Computed values

1. Hf4Co7Ge6 (Im-3m), +3% shear strain between [110] and [001]: GGA-PBEsol mean distance to the closest neighbouring atom 2.458 angstrom, d_min(Ge–first shell) 2.372 angstrom, maximum first-shell bond length around germanium 2.457 angstrom
2. trigonal BiGaInN (P3m1), +1.12% shear strain between [11-20] and [1-100]: rev-vdW-DF2 mean distance to the closest neighbouring atom 2.247 angstrom, d_min(Ga–first shell) 1.928 angstrom, maximum first-shell bond length around gallium 1.928 angstrom
3. Al8C3Ge3 (C2/m), on the lattice of Al8C3Si3: GGA-PBEsol mean distance to the closest neighbouring atom 2.088 angstrom, average Ge-site bond length (first coordination sphere) 2.468 angstrom
4. rhombohedral intermetallic AlAg (R-3m), on the lattice of AlCu: GGA-PBEsol mean distance to the closest neighbouring atom 2.582 angstrom, ⟨d⟩ from the Ag site to its 12 NNs 2.665 angstrom
5. L12 AuCu3 (Pm-3m): GGA-PBEsol mean distance to the closest neighbouring atom 2.628 angstrom, a 3.716 angstrom, ⟨d⟩ from the Cu site to its 12 NNs 2.628 angstrom; vs measured: a = 3.76 Å (Cu3Au type (L1_2))
6. cubic VH (vanadium monohydride) (Fm-3m), on the lattice of NiH: GGA-PBEsol mean distance to the closest neighbouring atom 1.834 angstrom, ⟨d⟩ from the V site to its 6 NNs 1.834 angstrom
7. cubic rubidium cadmium trifluoride, +2.25% shear strain between [001] and [110]: GGA-PBEsol mean distance to the closest neighbouring atom 2.389 angstrom, d_min(Rb–first shell) 3.102 angstrom, maximum first-shell bond length around rubidium 3.152 angstrom
8. rhombohedral Ge4Si3Sn (R3m), -3.6% biaxial strain in the (10-10) plane, other dimensions held: LDA mean distance to the closest neighbouring atom 2.343 angstrom, d_min(Si–first shell) 2.301 angstrom, maximum first-shell bond length around silicon 2.380 angstrom
9. rhombohedral intermetallic Co2Ni2Pd (R-3m), on the lattice of Co2Ni2Cu: GGA-PBEsol mean distance to the closest neighbouring atom 2.401 angstrom, ⟨d⟩ from the Pd site to its 12 NNs 2.519 angstrom
10. TiTaN (Cmmm), +1.8% shear strain between [100] and [001]: GGA-PBE mean distance to the closest neighbouring atom 2.082 angstrom, d_min(Ta–first shell) 2.092 angstrom, maximum first-shell bond length around tantalum 2.169 angstrom
11. orthorhombic AlAsIn2P2 (Imm2), on the lattice of In2GaP2As: r²SCAN mean distance to the closest neighbouring atom 2.444 angstrom, ⟨d⟩ from the Al site to its 4 NNs 2.418 angstrom
12. tetragonal zinc mercury iodide (ZnHgI4) (P-4m2), -2.4% uniaxial strain along [100], other dimensions held: PBE+D3(BJ) mean distance to the closest neighbouring atom 2.725 angstrom, d_min(I–first shell) 2.629 angstrom, maximum first-shell bond length around iodine 2.816 angstrom
13. cubic Mg2Pb (dimagnesium plumbide) (Fm-3m), +3% uniaxial strain along [001], other dimensions held: GGA-PBEsol mean distance to the closest neighbouring atom 2.987 angstrom, d_min(Mg–first shell) 2.987 angstrom, maximum first-shell bond length around magnesium 2.987 angstrom
14. monoclinic titanium tin platinum selenide (TiSn2PtSe8) (C2/m), on the lattice of ZrSn2PtSe8: r²SCAN mean distance to the closest neighbouring atom 2.572 angstrom, ⟨d⟩ from the Ti site to its 6 NNs 2.612 angstrom
15. AuIn2 (Fm-3m): GGA-PBEsol mean distance to the closest neighbouring atom 2.824 angstrom, a 6.523 angstrom, ⟨d⟩ from the In site to its 4 NNs 2.824 angstrom; vs measured: a = 6.51 Å (CaF2 type)
16. tetragonal potassium lanthanum tin oxide (KLaSn2O6) (I-42m), -2.25% biaxial strain in the (001) plane, other dimensions held: GGA-PBEsol mean distance to the closest neighbouring atom 2.134 angstrom, d_min(K–first shell) 2.667 angstrom, maximum first-shell bond length around potassium 3.453 angstrom
17. MgHfSi2O7 (C2), +2.4% biaxial strain in the (010) plane, other dimensions held: GGA-PBE mean distance to the closest neighbouring atom 1.734 angstrom, d_min(Hf–first shell) 2.056 angstrom, maximum first-shell bond length around hafnium 2.179 angstrom
18. trigonal yttrium molybdenum selenide (YMoSe3) (P3m1), +3.6% biaxial strain in the (0001) plane, other dimensions held: PBE+D3(BJ) mean distance to the closest neighbouring atom 2.578 angstrom, d_min(Mo–first shell) 2.437 angstrom, maximum first-shell bond length around molybdenum 2.482 angstrom
19. Y2InGaO6 (P-6m2), +2% uniaxial strain along [1-100], other dimensions held: GGA-PBEsol mean distance to the closest neighbouring atom 2.068 angstrom, d_min(Y–first shell) 2.287 angstrom, maximum first-shell bond length around yttrium 2.328 angstrom
20. rhombohedral BiIn5Sb4 (R3m), +2.25% uniaxial strain along [0001], other dimensions held: GGA-PBEsol mean distance to the closest neighbouring atom 2.855 angstrom, d_min(Sb–first shell) 2.849 angstrom, maximum first-shell bond length around antimony 2.865 angstrom
21. zinc-blende gallium bismide, on the lattice of GaSb: GGA-PBE mean distance to the closest neighbouring atom 2.692 angstrom, ⟨d⟩ from the Bi site to its 4 NNs 2.692 angstrom
22. cubic perovskite KMgF3 (Pm-3m), +1% biaxial strain in the (110) plane, other dimensions held: GGA-PBE mean distance to the closest neighbouring atom 2.201 angstrom, d_min(Mg–first shell) 2.033 angstrom, maximum first-shell bond length around magnesium 2.043 angstrom
23. Ag6AsPS6 (R3), +2.4% uniaxial strain along [0001], other dimensions held: r²SCAN mean distance to the closest neighbouring atom 2.311 angstrom, d_min(As–first shell) 2.285 angstrom, maximum first-shell bond length around arsenic 2.285 angstrom
24. rhombohedral intermetallic RhCu2Al2 (R3m), on the lattice of NiCu2Al2: GGA-PBEsol mean distance to the closest neighbouring atom 2.507 angstrom, ⟨d⟩ from the Rh site to its 12 NNs 2.619 angstrom